Compound  System  Method  Remark  Maximum total electron ionization cross section σ$_{max}$ [Å²]  Electron energy at the peak of the ionisation cross section [eV]
gaseous MoO2Et  name: ethyldioxomolybdenum  binary-encounter-Bethe (BEB) theory on G0W0 levels//ωB97X-D3(BJ)  not checked against measurements  14.0  82